Simulation summary

PBEsol run on Si: the Si(001) surface with 1 Ge and 3 H added, structure 90e324 finished: energy from the start = -0.16 eV